Simulation summary

With DFT (LDA), we obtain for ordered W0.5Mo0.5O3 [Amm2] (uniaxial [010] strain of -1.5%) a mean electron effective mass of 0.34 electron masses.